Computed values

compound	system	method	remark	result
wurtzite-structure (B4) CoO(0001) with 5.7 bridging OH per nm², standing in for the native oxide of cobalt	reaction Ru(tmm)(CO)3 → Ru(tmm)(CO)2* + CO (Ru(tmm)(CO)3 = tricarbonyl(trimethylenemethane)ruthenium) at a full inhibitor layer of acetic acid (bound by AcOH + OH* → C2H3O2* + H2O; 5.7 per nm²), less one molecule per cell,, 1.40 nm² cell, gas at 10 Pa	transition-state theory on r²SCAN+rVV10	not checked against measurements; with estimated vibrations	log10 of the net turnover frequency in s⁻¹ at 150 °C, neglecting competing reactions -18.5; log10 of the net turnover frequency in s⁻¹ at 250 °C, neglecting competing reactions -15.1; log10 of the net turnover frequency in s⁻¹ at 350 °C, neglecting competing reactions -12.8
clean NiAl(110) surface	reaction aniline → C6H6N* + H* (by C-H scission), 0.92 nm² cell, gas at 10 Pa	transition-state theory on optB88-vdW//r²SCAN+rVV10	r2SCAN+rVV10 missed its lab check on sticking probabilities; assumes that the H is carried off; with estimated vibrations	log10 of the net turnover frequency in s⁻¹ at 150 °C, neglecting competing reactions -3.5; log10 of the net turnover frequency in s⁻¹ at 250 °C, neglecting competing reactions -3.0; log10 of the net turnover frequency in s⁻¹ at 350 °C, neglecting competing reactions -2.6; log10 of the net turnover frequency in s⁻¹ at 450 °C, neglecting competing reactions -2.3
amorphous Al2O3 with 7.2×10¹⁴ OH/cm²	reaction [C6H6N]* + GaMe3 → Me* + [C6H6N]GaMe2 (GaMe3 = trimethylgallium) at a full inhibitor layer of aniline (bound by aniline + OH* → C6H6N* + H2O; 4.5 per nm²), 1.11 nm² cell, gas at 10 Pa	transition-state theory on rev-vdW-DF2//r²SCAN+rVV10	not checked against measurements; from a constrained structure, not a true saddle; one patch of a glass that a learned potential made; the slab has a lower form; with estimated vibrations	log10 of the net turnover frequency in s⁻¹ at 150 °C, neglecting competing reactions -29.3; log10 of the net turnover frequency in s⁻¹ at 250 °C, neglecting competing reactions -24.3; log10 of the net turnover frequency in s⁻¹ at 350 °C, neglecting competing reactions -21.0
methylated amorphous SiO2 with 2.8 × 10¹⁴ Si-CH3/cm² and 1.4 × 10¹⁴ OH/cm² (SiOCH model)	reaction [C4H9O3P]H* + RuO4 → [C4H9O3P]ORuO2(OH)* at a full inhibitor layer of butylphosphonic acid (bound by BuPO3H2 + OH* → PC4H10O3* + H2O; 0.7 per nm²), 1.45 nm² cell, gas at 10 Pa	transition-state theory on rev-vdW-DF2//r²SCAN+rVV10	not checked against measurements; one patch of a glass that a learned potential made; the slab may have a lower form; with estimated vibrations	log10 of the net turnover frequency in s⁻¹ at 150 °C, neglecting competing reactions -6.1; log10 of the net turnover frequency in s⁻¹ at 250 °C, neglecting competing reactions -4.7; log10 of the net turnover frequency in s⁻¹ at 350 °C, neglecting competing reactions -4.4
bare W(110) surface	reaction Mo(MeCp)(CO)2(NO) → Mo(MeCp)(CO)(NO)* + CO* (Mo(MeCp)(CO)2(NO) = dicarbonyl(methylcyclopentadienyl)(nitrosyl)molybdenum) at a full inhibitor layer of acetic acid (bound by AcOH → C2H3O2* + ½ H2; 7.4 per nm²), less one molecule per cell,, 1.48 nm² cell, gas at 10 Pa	transition-state theory on rev-vdW-DF2//r²SCAN+rVV10	not checked against measurements; from a constrained structure, not a true saddle; other bonds change too; the inhibitors move aside, over an unknown barrier; the top may be a constrained point on the way into the layer; with estimated vibrations	log10 of the net turnover frequency in s⁻¹ at 150 °C, neglecting competing reactions -35.1; log10 of the net turnover frequency in s⁻¹ at 250 °C, neglecting competing reactions -29.4; log10 of the net turnover frequency in s⁻¹ at 350 °C, neglecting competing reactions -25.5
a-Si3N4 surface bearing 4.3 NH2 groups and 4.3 NH groups per nm²	reaction Mo(CO)6 → MoC6O6(NH2)* (in which the surface's Si-N bond parts, with what it took from the surface in brackets) at a full inhibitor layer of methanesulfonic acid (bound by MeSO3H + NH2* → CH3SO3* + NH3; 3.4 per nm²), less one molecule per cell,, 1.16 nm² cell, gas at 10 Pa	transition-state theory on ωB97M-V//r²SCAN+rVV10	not checked against measurements; its edge-sharing tetrahedra may be unusually reactive; one patch of a glass that a learned potential made; the product can fall back, so it assumes a further step that takes 1 s; the slab has a lower form; with estimated vibrations	log10 of the net turnover frequency in s⁻¹ at 150 °C, neglecting competing reactions -18.8; log10 of the net turnover frequency in s⁻¹ at 250 °C, neglecting competing reactions -17.3; log10 of the net turnover frequency in s⁻¹ at 350 °C, neglecting competing reactions -16.6
clean TiN(100) surface	reaction MoOF4 → MoOF3* + F*, 1.16 nm² cell, gas at 10 Pa	transition-state theory on optB88-vdW//r²SCAN+rVV10	r2SCAN+rVV10 missed its lab check on sticking probabilities; the product can fall back, so it assumes a further step that takes 1 s	log10 of the net turnover frequency in s⁻¹ at 150 °C, neglecting competing reactions 1.5; log10 of the net turnover frequency in s⁻¹ at 250 °C, neglecting competing reactions 3.1; log10 of the net turnover frequency in s⁻¹ at 350 °C, neglecting competing reactions 2.8; log10 of the net turnover frequency in s⁻¹ at 450 °C, neglecting competing reactions 2.3
amorphous Ta2O5 with 4.7×10¹⁴ OH/cm²	reaction O-[C3H9Si]* + Hf(NMe2)4 → O-Hf(NMe2)3* + [C3H9Si]NMe2 (Hf(NMe2)4 = tetrakis(dimethylamido)hafnium) at a full inhibitor layer of (dimethylamino)trimethylsilane (bound by SiMe3(NMe2) + H* → SiC3H9* + C2H7N; 3.9 per nm²), less one molecule per cell,, 1.27 nm² cell, gas at 10 Pa	transition-state theory on rev-vdW-DF2//r²SCAN+rVV10	not checked against measurements; from a constrained structure, not a true saddle; one patch of a glass that a learned potential made; the slab has a lower form; with estimated vibrations	log10 of the net turnover frequency in s⁻¹ at 150 °C, neglecting competing reactions -25.1; log10 of the net turnover frequency in s⁻¹ at 250 °C, neglecting competing reactions -21.4; log10 of the net turnover frequency in s⁻¹ at 350 °C, neglecting competing reactions -18.8